DFT-r2SCAN predicts that HgO2 (Pa-3) has a mean density of states in a window of roughly ±0.4 eV centred on EF of 0.234 states/eV per atom.